rev-vdW-DF2//r²SCAN+rVV10 run on HfCp(NMe2)3 adsorbed on amorphous SiO2 with 2.1 OSiMe3 and 2.1 OH per nm², coverage 0.69 per nm², intact (remark: not checked against measurements; one small patch, and a learned potential made the glass; the surface is metastable, as it has a lower form) finished: E_ads (negative for stable adsorption) = -0.73 eV